Computed values

MgAl2O4 in I-4 / r²SCAN / net moment 0.0 μB/atom
Mg₅B₂ in C2/c, #15 / r²SCAN / net moment 0.0 μB/atom